Computed values

formula; space group; system; method; remark; result
Ru2Rh3Pt4; C2/m; -; BEEF-vdW; -; density of states within about 0.2 eV of the Fermi energy 1.304 states/eV per atom
Pd5SnSe2; I4/mmm; -; r²SCAN+D3(BJ); -; density of states within about 0.2 eV of the Fermi energy 0.405 states/eV per atom
Sc4Pd2AgIn(10-10); R-3m; 5.5 Å film; r²SCAN+rVV10; -; density of states within about 0.2 eV of the Fermi energy 0.759 states/eV per atom
Ti3Mo2(0001); R-3m; 4.6 Å film; WC; -; density of states within about 0.2 eV of the Fermi energy 1.515 states/eV per atom
Cu2SiSe3; Imm2; -; r2SCAN; -; density of states within about 0.2 eV of the Fermi energy 0.074 states/eV per atom
Mn2AuC; R-3m; -; BEEF-vdW; -; "density of states within about 0.2 eV of the Fermi energy 0.602 states/eV per atom; average band velocity magnitude at EF 2.965 10⁵ m/s; spin polarization ratio near the Fermi energy -21.83 %; maximum atom-resolved spin moment 2.507 Bohr magnetons"
Mg2NbPd3; P4/mmm; (101) surface, 11.3 Å film; r2SCAN; -; density of states within about 0.2 eV of the Fermi energy 0.554 states/eV per atom
Fe6Ga; R-3m; (10-11) surface, 10.2 Å film; r2SCAN; -; "density of states within about 0.2 eV of the Fermi energy 0.540 states/eV per atom; spin polarization ratio near the Fermi energy -39.68 %; maximum atom-resolved spin moment 3.059 Bohr magnetons"
In2Ga3N3As2; Cm; -; HISS; -; density of states within about 0.2 eV of the Fermi energy 0.033 states/eV per atom
Pt8In; I4/mmm; (100) surface, 12.6 Å film; HSE06; -; density of states within about 0.2 eV of the Fermi energy 0.768 states/eV per atom
HgCd2; I4/mmm; -; PBEsol; -; "density of states within about 0.2 eV of the Fermi energy 0.276 states/eV per atom; average band velocity magnitude at EF 13.12 10⁵ m/s"
SrLaAu3; Cmcm; (001) surface, 4.6 Å film; PBEsol; -; density of states within about 0.2 eV of the Fermi energy 0.679 states/eV per atom
Ti2Ir(100); I4/mmm; 7.6 Å film; PBEsol; -; density of states within about 0.2 eV of the Fermi energy 1.093 states/eV per atom
TaRhNiZn; I-4m2; -; HISS; -; density of states within about 0.2 eV of the Fermi energy 0.068 states/eV per atom
Ni4Zn3Ge(100); I4/mmm; 9.6 Å film; HSE06; -; density of states within about 0.2 eV of the Fermi energy 0.389 states/eV per atom
SrGa6(101); P4/nbm; 7.2 Å film; r2SCAN; doubtful; density of states within about 0.2 eV of the Fermi energy 0.356 states/eV per atom
MgGa2(0001); P6_3/mmc; 10.2 Å film; HISS; -; density of states within about 0.2 eV of the Fermi energy 0.265 states/eV per atom
manganese (Mn); P6_3/mmc; -; vdW-DF3-opt1; -; density of states within about 0.2 eV of the Fermi energy 1.355 states/eV per atom
Hf2NbC3; I4/mmm; (001) surface, 13.6 Å film; MVS; -; density of states within about 0.2 eV of the Fermi energy 0.186 states/eV per atom
Hf4RuZn3(110); P4/mmm; 11.5 Å film; LDA; -; density of states within about 0.2 eV of the Fermi energy 0.718 states/eV per atom
NpAsS; P4/nmm; -; SOGGA; -; "density of states within about 0.2 eV of the Fermi energy 1.780 states/eV per atom; spin polarization ratio near the Fermi energy 84.54 %; maximum atom-resolved spin moment 3.533 Bohr magnetons"
Ag4CuIn(010); Amm2; 8.8 Å film; PBEsol; doubtful; density of states within about 0.2 eV of the Fermi energy 0.399 states/eV per atom
Sc2HfIn3(110); P4/mmm; 6.7 Å film; PBEsol; -; density of states within about 0.2 eV of the Fermi energy 1.176 states/eV per atom
RuCu2Al3; P4/mmm; -; BEEF-vdW; -; density of states within about 0.2 eV of the Fermi energy 0.192 states/eV per atom